DFT results

At the r2SCAN+rVV10 level, O12P2SiSn5 (Cc, #9) shows a rigidity modulus of 18.8 GPa and an E of 43 GPa.